First-principles data

| formula | space group | case | functional | remark | result |
|---|---|---|---|---|---|
| Be4ZnTe5 | R3m | - | r²SCAN | - | formation energy -0.47 eV per atom |
| VRbN2 | Pbca | - | r2SCAN+rVV10 | - | modulus of rigidity 40 GPa; E 99 GPa |
| Ga3MgAs3Te | R3m | - | r2SCAN+rVV10 | - | modulus of rigidity 32 GPa; E 81 GPa |
| MnSe2O7 | P-3 | - | r2SCAN+U+rVV10 | - | largest atomic magnetic moment 2.62 Bohr magnetons; magnetization 0.00 T; energetic preference for ferromagnetism over the lowest-lying alternative ordering -6 meV per magnetic atom |
| KBa7Sr7GdO32 | P1 | - | r²SCAN | the magnetic order is undecided | largest atomic magnetic moment 6.87 Bohr magnetons |
| GaLa3N | Pm-3m | - | r²SCAN | - | formation energy -0.95 eV per atom |
| Mn4Po3Se | I-42m | - | r²SCAN | - | mean atomic volume 31.8 Å³/atom |
| Pt5Ni3 | P-1 | - | r²SCAN | - | formation energy -0.07 eV per atom |
| ScKTe2 | R-3m | (10-17) surface | r2SCAN+rVV10 | - | γ_surf 0.44 J m⁻² |
| Hf3Ge2As4 | Pnma | - | r2SCAN+rVV10 | - | bulk modulus B0 124 GPa |
| Al31AgO48 | R3 | - | r²SCAN | - | formation energy -3.18 eV per atom |
| SrLaGa3O7 | Cmm2 | (221) surface | r²SCAN | - | γ_surf 1.10 J m⁻² |